[HSE06//r²SCAN+rVV10] initially bare amorphous HfO2, after replacing 0.8 O per nm² by 2 F each, reaction O(surface) + 2 HF(g) → 2 F(surface) + H2O(g), 1.20 nm² cell (remark: not checked against measurements; one patch of a glass that a learned potential made): mean reaction energy (from zero up to this coverage) = -2.85 eV
[RPBE//r²SCAN+rVV10] bare Cu(111) following chlorine adsorption, 18.2 × 10¹⁴ cm⁻² Cl added, reaction HCl(g) → Cl(surface) + 1/2 H2(g), lateral cell area of 0.66 nm² (remark: r2SCAN+rVV10 missed its lab check; a rebuilt layer, which a real surface needn't reach; r2SCAN+rVV10's magnetism here may be an artefact): mean reaction energy (from zero up to this coverage) = -0.01 eV
[RPBE//r²SCAN+rVV10] bare Al(100) following hydrogen adsorption, 12.6 × 10¹⁴ cm⁻² H added, reaction H(g) → H(surface), lateral cell area of 1.27 nm² (remark: r2SCAN+rVV10 missed its lab check): mean reaction energy (from zero up to this coverage) = -2.15 eV
[HSE06//r²SCAN+rVV10] mixed Cl/F-terminated Si(100)-(2×1), made from the one-Cl-per-dimer-atom surface by replacing 1.7 Cl per nm² with F, reaction Cl(surface) + 1/2 F2(g) → F(surface) + 1/2 Cl2(g), lateral cell area of 1.18 nm² (remark: r2SCAN+rVV10 missed its lab check on metals): mean reaction energy (from zero up to this coverage) = -2.13 eV
[RPBE//r²SCAN+rVV10] initially clean β-Si3N4(10-10) surface after adsorption of 2.3 HCl molecules per nm², reaction HCl(g) → HCl(surface, split or whole), lateral cell area of 1.32 nm² (remark: not checked against measurements; a rebuilt layer, which a real surface needn't reach): mean reaction energy (from zero up to this coverage) = -3.78 eV, mean reaction energy (from 1.5 per nm² up to this coverage) = -3.88 eV